{"formula": "gaseous TaCl4(NHMe)", "case": "name: tetrachloro(methylamido)tantalum", "xc": "binary-encounter-Bethe (BEB) theory on Hartree-Fock orbitals with an ωB97M-V threshold", "remark": "not checked against measurements; Hartree-Fock's electronic state may differ from DFT's", "total electron-impact ionization cross section at 100 eV [Å²]": 19.8, "total electron-impact ionization cross section at 200 eV [Å²]": 15.6, "total electron-impact ionization cross section at 500 eV [Å²]": 9.12, "total electron-impact ionization cross section at 1000 eV [Å²]": 5.51}